Simulation summary

When Pb18TiGeO22 in I4 is calculated with HSE06+D3, the theoretical band gap is 2.54 eV.
When Tl2GeTe5 (P4/mbm) is measured, the band gap is 0.17 eV (Seebeck curve shape). We ran r2SCAN+rVV10 on Tl<sub>2</sub>GeTe<sub>5</sub> in P4/mbm and found that its theoretical band gap is 0.00 eV.
We ran HSE06 on CuSi<sub>15</sub>N<sub>32</sub> in R-3 and found that its theoretical band gap is 0.64 eV.
In experiments on ScBr3 (R-3), the optical gap is 3.5 eV (p to d band edge, approximate, optical absorption). When ScBr<sub>3</sub> in R-3 is calculated with r2SCAN+rVV10, the theoretical band gap is 3.28 eV.
We ran r2SCAN on Y<sub>3</sub>O<sub>4</sub>Br in Cmcm and found that its theoretical band gap is 4.97 eV.
When ReBe<sub>35</sub>O<sub>36</sub> in Cm is calculated with r2SCAN, the theoretical band gap is 1.16 eV.
We ran r2SCAN on SrLaNiRuO6 in Cm and found that its theoretical band gap is 1.33 eV.
When Al<sub>2</sub>ZnO<sub>4</sub> spinel is calculated with DD-RSH-CAM with spin-orbit coupling, the theoretical band gap is 7.92 eV.